We ran PET-MAD-S 1.6 (machine-learned potential) on tetragonal Ag₈Tl in I4/mmm, no. 139 and found that its shear modulus (Hill average) is 22.66 GPa, its Young's modulus (Hill average) is 61.80 GPa, its elastic constant C11 is 112.1 GPa, its elastic constant C12 is 47.40 GPa, its elastic constant C13 is 66.52 GPa and its elastic constant C33 is 94.75 GPa. We ran MACE-MPA-0 (machine-learned potential) on tetragonal CuAl₂O₄ in P4̄2m, no. 111 and found that its shear modulus (Hill average) is 42.31 GPa, its Young's modulus (Hill average) is 111.7 GPa, its elastic constant C11 is 140.8 GPa, its elastic constant C12 is 114.7 GPa, its elastic constant C13 is 73.28 GPa and its elastic constant C33 is 136.0 GPa. When monoclinic Mg₂CdI₆ in C2/m, no. 12 is calculated with MACE-MPA-0+D3(BJ) (machine-learned potential), the shear modulus (Hill average) is 8.60 GPa, the Young's modulus (Hill average) is 21.79 GPa and the Poisson's ratio (Hill average) is 0.266. We ran PET-OMAD-S+D3(BJ) (machine-learned potential) on triclinic Rh₄BiP₃S₄ in P1, no. 1 (42% unlike-species pairs, P1 ordering) and found that its shear modulus (Hill average) is 89.98 GPa, its Young's modulus (Hill average) is 228.6 GPa, its highest zone-centre vibration of the computed cell is 473.3 cm⁻¹, its energy relative to the R3 order is -10.58 meV/atom, its Poisson's ratio (Hill average) is 0.270 and its longitudinal speed of sound in a polycrystal is 6.159 km/s.